Calculated properties

At the ωB97X-D3(BJ) level, the reactant complex of the gas-phase protolysis MoO(NH2)2Cl2 + NH3 → MoO(NH2)3Cl + HCl (singlet) shows a H–Cl distance (bond formed in the reaction) of 2.63 angstrom and a hydrogen-chlorine bond order from Mayer analysis for the bond that the reaction forms of 0.03. According to ωB97X-D3(BJ), the silylation channel of the gas-phase RhCl₃ + SiH₂Cl₂ reaction leading to Rh(SiHCl₂)Cl₂ + HCl has a length of the new hydrogen–chlorine bond in the second reaction product of 1.28 angstrom and a BO_Mayer(H–Cl) of the new bond in product 2 of 0.99. At the ωB97X-D3(BJ) level, the TS of the protolysis RhCl₃(g) + PH₃(g) → Rh(PH₂)Cl₂(g) + HCl(g) (triplet PES) shows a r_H–Cl (forming bond) of 1.54 angstrom and a Mayer bond order between the bond-forming H and Cl atoms of 0.49. At the ωB97X-D3(BJ) level, the product-side complex in the gas-phase protolytic ligand exchange InCl₂I + HI → InClI₂ + HCl (multiplicity: singlet) shows a H–Cl distance (bond formed in the reaction) of 1.29 angstrom and a hydrogen-chlorine bond order from Mayer analysis for the bond that the reaction forms of 0.93. According to ωB97X-D3(BJ), the saddle point of the gas-phase protolysis reaction MoOCl₃ + (CH₃)₂NNH₂ → MoO(CH₃N(CH₃)NH)Cl₂ + HCl (doublet pathway) has a r_H–Cl (forming bond) of 1.58 angstrom and a Mayer bond order between the bond-forming H and Cl atoms of 0.54. According to ωB97X-D3(BJ), the TS of the protolysis ZrCl₃F(g) + HF(g) → ZrCl₂F₂(g) + HCl(g) (singlet pathway) has a r_H–Cl (forming bond) of 1.51 angstrom and a Mayer bond order between the bond-forming H and Cl atoms of 0.54. At the ωB97X-D3(BJ) level, the reactant adduct in the vapor-phase protolysis step Al(NH₂)Cl₂ + NH₃ → Al(NH₂)₂Cl + HCl (multiplicity: singlet) shows a H–Cl distance (bond formed in the reaction) of 3.22 angstrom and a hydrogen-chlorine bond order from Mayer analysis for the bond that the reaction forms of 0.00. According to ωB97X-D3(BJ), the transition state of the gas-phase protolysis Ta(OH)2Cl3 + H2O → Ta(OH)3Cl2 + HCl (singlet path) has a r_H–Cl (forming bond) of 1.39 angstrom and a Mayer bond order between the bond-forming H and Cl atoms of 0.73. According to ωB97X-D3(BJ), the TS of the protolysis WCl₄F(g) + HF(g) → WCl₃F₂(g) + HCl(g) (doublet pathway) has a r_H–Cl (forming bond) of 1.47 angstrom and a Mayer bond order between the bond-forming H and Cl atoms of 0.62. At the ωB97X-D3(BJ) level, the transition state of the gas-phase protolysis Ti(N(CH3)2)2Cl2 + HI → Ti(N(CH3)2)2ClI + HCl (singlet pathway) shows a r_H–Cl (forming bond) of 1.64 angstrom and a Mayer bond order between the bond-forming H and Cl atoms of 0.35.